DFT results

- Rh$_2$LaSb in R$\bar{3}$m: r²SCAN ΔH$_f$ -0.82 eV atom⁻¹
- Ta$_3$YSe$_6$ in P6$_3$22: r²SCAN ΔH$_f$ -1.23 eV atom⁻¹
- Al$_2$In$_4$Ba$_3$ in C2/m: r²SCAN ΔH$_f$ -0.49 eV atom⁻¹
- FeCaC in P4/nmm: r2SCAN+rVV10 ΔH$_f$ 0.00 eV atom⁻¹